Simulation summary

| formula | case | method | remark | minimum O–Y bond length [Å] | maximum O–Y bond length [Å] | interatomic distance of the O-Si bond (substrate to adsorbate) [Å] |
|---|---|---|---|---|---|---|
| adsorbate-free Y2O3(111) in the bixbyite structure | surface O atom (bonded to 3 Y, and to Si of the adsorbate; 0.2 Å above the adsorbate-free surface's top heavy atom) beside reacted SiMe3Cl (split into C3H9Si (on O and Y) and Cl (on Y)), areal coverage of 0.52 per square nanometer | r²SCAN+rVV10 | other products may be lower | 2.40 | 2.42 | 1.65 |